We ran hybrid DFT (HSE06) on a nearest-neighbor Zn_Ga–Mg_Ga pair in β-Ga₂O₃ (C2/m) (charge 0, spin 1, on the Ga site with 4 O at a mean 1.84 Å and the Ga site with 6 O at a mean 2.00 Å, about C1 symmetry, nucleus: Ga with 4 O at 1.81 to 1.89 Å, 1.89 Å from the atom with the most spin) (remark: the ground state is unsure) and found that its quadrupole coupling eQVzz/h of ⁶⁹Ga is 27.4 MHz, its field-gradient asymmetry η is 0.71, its net spin on the atom (in its Voronoi cell) is -0.006 electrons, its net s spin on the atom (in its PAW sphere) is -0.004 electrons, its net p spin on the atom (in its PAW sphere) is -0.010 electrons and its net d spin on the atom (in its PAW sphere) is 0.004 electrons. When Zn on Ga's site next to a vacancy of Ga in wurtzite GaN (P63mc) (charge -1, spin 3/2, about C1 symmetry, nucleus: Ga with 4 N at 1.90 to 1.97 Å, 1.9 Å from the atom with the most spin) is calculated with PBEsol on HSE06 geometries, the quadrupole coupling eQVzz/h of ⁶⁹Ga is 13.8 MHz and the net spin on the atom (in its Voronoi cell) is 0.001 electrons.